First-principles data

dissociation of adsorbed CH₃ into adsorbed CH₂ and adsorbed H on the Si-terminated (011) surface of PtSi (b < a < c setting) precovered with 15.8 Si per nm², 1.58 nm² cell
functional: rev-vdW-DF2
remark: this method missed its lab check on clean surfaces' barriers; the barrier may be too high, as the path starts above the reactants' lowest state; the surface itself rearranges; the search may have missed a lower arrangement of the layer
transition-state energy relative to that on the clean surface, both referenced to the gas phase: 0.44 eV

single Mn adatom at a triangular-microfacet step edge (B step) on the (111) face of Ag
functional: r²SCAN+rVV10
ΔE(terrace → step foot): -0.605 eV